gas-phase dissociative electron attachment e⁻ + SnH2(iPr) → SnH2 + iPr⁻ | PBE0-D3(BJ)//ωB97X-D3(BJ) (remark: not checked against measurements) | thermochemical threshold Eth(0 K): 1.80 eV
gas-phase dissociative electron attachment e⁻ + Ti(CF3)(OMe)3 → Ti(OMe)3⁻ + CF3 | B2GP-PLYP-D3(BJ)//ωB97X-D3(BJ) (remark: not checked against measurements) | thermochemical threshold Eth(0 K): 2.74 eV